{"compound": "HfZrSe4", "space_group": "R-3m, #166", "system": "(11-20)-oriented surface, 5.0 Å thick", "method": "PET-OMat-S (machine-learned potential)", "γ_surf [J/m^2]": -0.18}
{"compound": "cubic perovskite strontium titanium trioxide", "system": "neutral Ti vacancy defect (VTi), 35-atom supercell, elemental reference states", "method": "MACE-MPA-0 (machine-learned potential)", "defect formation energy [eV]": 14.28}
{"compound": "LuYO2F2", "space_group": "R3m, #160", "system": "S-for-F substitution (SF) (next to 3 F, 1 Lu, 3 O and 3 Y), 1-in-8 replacement", "method": "r2SCAN+D3(BJ)", "calculated widest gap in the density of states around EF [eV]": 4.848, "calculated energy of the lowest unoccupied state relative to the highest occupied state [eV]": 0.000}
{"compound": "hexagonal lanthanum sesquioxide", "space_group": "P-3m1, #164", "system": "(0001)-oriented surface, 6.0 Å thick", "method": "r2SCAN meta-GGA", "γ_surf [J/m^2]": 0.80}